Simulation summary

| compound | space group | case | functional | result | measured |
|---|---|---|---|---|---|
| Sb2Se3 | P21/c | sheet, 2 layers | rVV10 | electron affinity 4.36 eV | Sb2Se3 (Pnma): electron affinity = 4.15 eV |
| RuOs2P12 | P-1 | - | r2SCAN+rVV10 | median energy of the optical transitions 4.503 eV | - |